Within PET-OMat-S (machine-learned potential), L21 MnPd2Ge is found to have a softest optical mode frequency at q = 0 (negative if unstable) of 96.92 cm^-1.
Within DFT-PBE, TiN (+3% shear strain between [001] and [110]) is found to have a softest optical mode frequency at q = 0 (negative if unstable) of 499.7 cm^-1.
trigonal RuCo2Si6 in P-3m1, #164 was studied in MACE-MPA-0 (machine-learned potential), where its softest optical mode frequency at q = 0 (negative if unstable) equals 79.84 cm^-1.
Within DFT-PBEsol, rhombohedral YInN2 in R-3m, #166 (on the lattice of ScInN2) is found to have a softest optical mode frequency at q = 0 (negative if unstable) of 142.3 cm^-1, a mean electronic dielectric constant ε∞ of 8.194, an orientationally averaged refractive index in the long-wavelength limit of 2.862 and a ne − no of -0.107.
Within DFT-r2SCAN, AuAlS2 in P-3m1 is found to have a softest optical mode frequency at q = 0 (negative if unstable) of -92.00 cm^-1.
Within DFT-PBE, trigonal ordered Ga0.5Al0.5As in P3m1, #156 is found to have a softest optical mode frequency at q = 0 (negative if unstable) of 51.08 cm^-1.
Within PET-OMAD-S (machine-learned potential), ScTaIn2As2 in F222 is found to have a softest optical mode frequency at q = 0 (negative if unstable) of 54.52 cm^-1.
Within CHGNet 0.3.0 (machine-learned potential), rhombohedral Bi2RuFeO6 in R3, #146 is found to have a softest optical mode frequency at q = 0 (negative if unstable) of 66.78 cm^-1.
Li3CaGaTe4 in P-43m was studied in PET-OMAD-S (machine-learned potential), where its softest optical mode frequency at q = 0 (negative if unstable) equals 52.52 cm^-1.
Within DFT-PBEsol, orthorhombic IrNi3 in Pmm2, #25 is found to have a softest optical mode frequency at q = 0 (negative if unstable) of 128.7 cm^-1.
Within PET-OMat-S (machine-learned potential), TiMoGeSi3 in Amm2 is found to have a softest optical mode frequency at q = 0 (negative if unstable) of 154.9 cm^-1.
Within PET-MAD-S 1.6 (machine-learned potential), 413 MAX phase Ti4AlN3 (+2% biaxial strain in the (0001) plane) is found to have a softest optical mode frequency at q = 0 (negative if unstable) of 71.22 cm^-1.